Q: What does DFT (LDA) give for the (101) surface of PdS (P42/mmc) (15.1 Å film)?
A: The calculated band gap is 0.00 eV.
Experimentally, PdS (P42/m) has a band gap of 1.6 eV (approximate, n-type).

Q: What does DFT-PBEsol give for the (010) ordered PbS0.4Se0.6 surface (Immm, orthorhombic) (t_film = 12.1 Å)?
A: The surface energy is 0.22 J/m².

Task: estimate the DFT-HSE06 result for the (11-20) CsICl6 surface (R-3m, rhombohedral) (t_film = 15.0 Å).
Answer: ionization potential 7.70 eV

Q: What does GAM give for the (11-20) surface of Ba2Rh2Zn (R-3m) (8.9 Å film) (remark: doubtful: it includes the strain energy of another functional's geometry)?
A: The surface energy is 0.51 J/m².

Q: What does HISS give for neutral antisite Hf on the Ga sublattice (12-fold site) in Hf3Co2Ga4 (P3, trigonal) (27 atoms per supercell)?
A: The density of states within about 0.4 eV of the Fermi level is 0.298 states/eV per atom.

Task: estimate the DFT-HSE06 result for the (11-20) La2Pt3PdSn2 surface (P3m1, trigonal) (t_film = 4.6 Å).
Answer: density of states within about 0.2 eV of the Fermi level 0.501 states/eV per atom

Task: estimate the HSEsol result for NaH3ZnO3 (P42bc, tetragonal).
Answer: calculated smallest direct gap 5.052 eV

Task: estimate the DFT-PBEsol result for neutral antisite Ir on the Zn sublattice in Sr2IrZn (R3m, rhombohedral) (28 atoms per supercell).
Answer: density of states within about 0.4 eV of the Fermi level 0.629 states/eV per atom

Task: estimate the DFT-HSE06 result for a Si-on-Al substitution in MgSc2Ru4Al (P4/mmm, tetragonal) (substituted fraction x = 1/4).
Answer: density of states within about 0.4 eV of the Fermi level 0.664 states/eV per atom

Task: estimate the HISS result for Mg4Au3In (R-3m, rhombohedral).
Answer: density of states within about 0.4 eV of the Fermi level 0.240 states/eV per atom

Q: What does DFT-HSE06 give for a neutral vacancy on the Te sublattice in ordered PtSe1.5Te0.5 (P2/m, monoclinic) (24-atom host supercell, chemical potentials taken from the elemental phases) (remark: doubtful: it includes the strain energy of another functional's geometry)?
A: The formation energy is 1.85 eV.

Q: What does DFT-HSE06 give for LuPb2 (I4/mmm, tetragonal)?
A: The density of states within about 0.2 eV of the Fermi level is 0.708 states/eV per atom and the mean Fermi velocity is 8.029 10⁵ m/s.

Q: What does DFT-HSE06 give for a Mn-on-Mg substitution in MgCu5 (P6/mmm, hexagonal) (substituted fraction x = 1/6)?
A: The substitution energy is 0.50 eV.

Q: What does r²SCAN+rVV10 give for the (010) Pb4SnSe2Te3 surface (Cm, monoclinic) (t_film = 8.9 Å)?
A: The calculated smallest direct gap is 1.196 eV.

Q: What does PET-OMat-S (machine-learned potential) give for Y3PTe2 (P-3m1, trigonal) (remark: without LO-TO splitting)?
A: The highest zone-center phonon frequency is 285 cm⁻¹.

Q: What does DFT-HSE06 give for a Ta-on-Hf substitution in Y2HfO5 (C2/c, monoclinic) (substituted fraction x = 1/4)?
A: The calculated widest gap near the Fermi level is 4.250 eV, the calculated gap between filled and empty levels is 1.718 eV, the net spin moment of the cell is 1 μB and the largest spin moment on one atom is 0.437 μB.

Task: estimate the r²SCAN0 result for an As-on-N substitution (5-fold site) in Rb2N3I (P4/mbm, tetragonal) (substituted fraction x = 1/12).
Answer: calculated widest gap near the Fermi level 4.367 eV and calculated gap between filled and empty levels 4.367 eV

Q: What does DFT-PBEsol give for strontium metavanadate (SrV2O6) (C2/c, monoclinic)?
A: The elastic Debye temperature is 256.7 K.

Task: estimate the DFT-HSE06 result for a film, in (11-20) orientation, of FrLuS2 (around 8 Å in thickness, indices relative to the ordered structure's axes, outermost Fr exchanged for Cs).
Answer: calculated smallest direct gap 3.312 eV

Task: estimate the DFT-HSE06 result for a Cu-on-Sn substitution in hexagonal PtSn (substituted fraction x = 1/16).
Answer: substitution energy 1.51 eV

Q: What does DFT-HSE06 give for neutral antisite As on the Pd sublattice (site 2 of 3) in La2Pd4As3P (P-4m2, tetragonal) (40 atoms per supercell)?
A: The density of states within about 0.4 eV of the Fermi level is 0.265 states/eV per atom.

Task: estimate the DFT-HSE06 result for the (010) surface of VNiGe (P21/m) (12.1 Å film).
Answer: work function 4.60 eV

Task: estimate the DFT-HSE06 result for the (010) LaCuO3 surface (Ama2, orthorhombic) (t_film = 12.7 Å).
Answer: electron affinity 3.62 eV

Q: What does optB86b-vdW give for LaTa2Si2C (P4/mmm, tetragonal)?
A: The density of states within about 0.4 eV of the Fermi level is 0.533 states/eV per atom.